Calculated properties

PBEsol ΔSCF on r2SCAN+rVV10 geometries predicts that a surface Cu atom (bonded to H and 7 Cu; level with the adsorbate-free surface's top heavy atom; one of 2 alike) beside the adsorbed product of the step H2 → H* + H* (H2 dissociates at a bond to H) on uncovered (110) face of copper (surface coverage 0.93 nm⁻²) (remark: the product may have lower forms) has a Cu 2p3/2 binding energy (referenced to the Fermi level, calibrated to one measured line) of 932.61 eV and a Cu 2p3/2 relative binding energy (substrate line set to zero) of -0.20 eV.